Calculated properties

CuO (P42/mmc), -1.5% biaxial strain in the (001) plane
functional: MACE-MPA-0 (machine-learned potential)
E(ε) − E(0): 2.743 meV atom⁻¹
average in-plane stress (tensile positive): -2.653 GPa